First-principles data

* Sr₃P₂O₂S₆ (C2/m): HSE06 formation energy -1.64 eV per atom